{"compound": "CaSc3O5", "space_group": "Cmcm", "system": "(132) facet", "method": "DFT-r2SCAN", "E_surf [J m-2]": 1.23}
{"compound": "matlockite-type PrOCl", "system": "(001) facet", "method": "r2SCAN+rVV10", "E_surf [J m-2]": 0.42}
{"compound": "Mn2RhPt", "space_group": "I4/mmm", "system": "(100) surface", "method": "DFT-r2SCAN", "E_surf [J m-2]": 2.11}
{"compound": "cubic perovskite NaSbO3", "system": "(110) facet", "method": "DFT-r2SCAN", "remark": "perhaps lowered by a distortion", "E_surf [J m-2]": 1.24}
{"compound": "NaBaCr2F9", "space_group": "P21/c", "system": "(021) surface", "method": "r2SCAN+U", "E_surf [J m-2]": 0.64}
{"compound": "Sc2RhIr11Sn2B2", "space_group": "P4/mmm", "system": "(103) surface", "method": "DFT-r2SCAN", "E_surf [J m-2]": 2.32}
{"compound": "ZnHf2O5", "space_group": "Cc", "system": "(11-1) facet", "method": "DFT-r2SCAN", "E_surf [J m-2]": 1.19}
{"compound": "SmCu3Fe4O12", "space_group": "Im-3", "system": "(111) surface", "method": "r2SCAN+U", "remark": "may be polar", "E_surf [J m-2]": 1.50}
{"compound": "Cr6Co3NiSi2C2", "space_group": "Pmm2", "system": "(001) facet", "method": "DFT-r2SCAN", "E_surf [J m-2]": 1.55}
{"compound": "YMgCu4", "space_group": "F-43m", "system": "(211) facet", "method": "DFT-r2SCAN", "E_surf [J m-2]": 1.51}
{"compound": "W4Si3", "space_group": "I-43d", "system": "(211) surface", "method": "DFT-r2SCAN", "E_surf [J m-2]": 2.15}
{"compound": "Sc2CSe", "space_group": "R-3m", "system": "(10-14) facet", "method": "DFT-r2SCAN", "E_surf [J m-2]": 0.81}